Calculated properties

AlH3(N(CH3)3)(a) → AlH3(a) + N(CH3)3(a) over Ru (0001) at an O precoverage of 9.8 per nm², simulation cell of 1.02 nm² in the surface plane
functional: harmonic transition-state theory on optB88-vdW//rev-vdW-DF2
remark: the same calculation in rev-vdW-DF2 missed its lab check on clean surfaces' barriers; the barrier may be too high, as the path starts above the reactants' lowest state; any barrier to entering the layer is left out; may be too fast, as any rise to the separated fragments isn't counted
log10 of the reactive sticking coefficient at 300 °C, neglecting site blocking by the layer: 0.0